DFT results

| Crystal | Symmetry | System | Functional | Result |
|---|---|---|---|---|
| Z phase (CrNbN) | - | (001)-oriented surface, outermost layer N, subsurface Nb | r²SCAN | Δz of surface N (positive away from the slab center) 0.00 Å |
| orthorhombic CaPdAl | Pbcm | (100)-oriented surface, outermost layer Ca, subsurface Pd | r²SCAN | Δz of surface Ca (positive away from the slab center) -0.03 Å |
| triclinic LaAg(SeO4)2 | P-1 | (01-1)-oriented surface, outermost layer O, subsurface half a layer of O, LaSe and O | r²SCAN | Δz of surface O (positive away from the slab center) -0.01 Å |
| tetragonal BaZnAsF | P4/nmm | (100)-oriented surface, outermost layer BaZnAsF, subsurface BaZnAsF | r²SCAN | Δz of surface Ba (positive away from the slab center) -0.07 Å; Δz of surface Zn (positive away from the slab center) -0.40 Å; Δz of surface As (positive away from the slab center) 0.05 Å; Δz of surface F (positive away from the slab center) 0.14 Å |
| monoclinic KOH·4H2O | P21/c | (11-1)-oriented surface, outermost layer O, subsurface KH3 | r2SCAN+rVV10 | Δz of surface O (positive away from the slab center) -0.15 Å |
| monoclinic ScHf2Zr3N6 | C2/m | (001)-oriented surface, outermost layer half a layer of ScHf2, subsurface 3 N | r²SCAN | Δz of surface Sc (positive away from the slab center) -0.13 Å; Δz of surface Hf (positive away from the slab center) -0.24 Å |
| Ba2EuReO6 | Fm-3m | (111) surface, ending in half a plane of Eu over Ba | r²SCAN | Δz of surface Eu (positive away from the slab center) -0.05 Å |
| NpPt | Cmcm | (010) surface, ending in Np over Pt | r²SCAN | Δz of surface Np (positive away from the slab center) -0.04 Å |